SiH2Cl(a) → SiH2(a) + Cl(a) on the Mo(110) facet was studied in r2SCAN+rVV10//rev-vdW-DF2 (remark: the same calculation in rev-vdW-DF2 missed its lab check; the saddle is mainly another motion than the bond's breaking), where its activation energy (Ea) relative to the adsorbed reactant state equals 0.52 eV. Within r2SCAN+rVV10//rev-vdW-DF2, the conversion of AlH(N(CH3)3) adsorbed on Ru(0001) into surface-bound Al(N(CH3)3) and one hydrogen adatom (remark: the same calculation in rev-vdW-DF2 missed its lab check) is found to have an activation energy (Ea) relative to the adsorbed reactant state of 0.09 eV.